Task: estimate the DFT-r2SCAN result for Cr$_3$Pt$_{12}$In (P4/mmm, tetragonal).
Answer: indium 5p occupation number per atom 2.1 and mean energy of the filled indium 5p states measured from the Fermi level -4.83 eV